DFT results

product adduct Sb(N(CH3)2)2Cl···HN(CH3)2 of the gas-phase protolysis of Sb(N(CH3)2)3 by HCl, spin-zero state / ωB97X-D3(BJ) / Sb-N distance (bond that the reaction breaks) 2.75 Å / Sb-N Mayer bond order (bond that the reaction breaks) 0.13 / H-Cl distance (bond that the reaction breaks) 3.29 Å / H-Cl Mayer bond order (bond that the reaction breaks) 0.00 / Sb-Cl distance (bond that the reaction forms) 2.39 Å / Sb-Cl Mayer bond order (bond that the reaction forms) 0.88